Simulation summary

Formula	Space group	Method	Result
CaPd3Au	Imma	r²SCAN	product of resistivity and electron mean free path along the least favourable axis 27.8 ×10⁻¹⁶ Ω m²
La3Pd4Si2	C2/m	r²SCAN	G-modulus 21.9 GPa; Young's modulus 60.9 GPa; Poisson's ratio ν 0.39; calculated density 7.36 g/cm^3; bulk modulus of elasticity 89.2 GPa; Ranganathan–Ostoja-Starzewski anisotropy index 0.80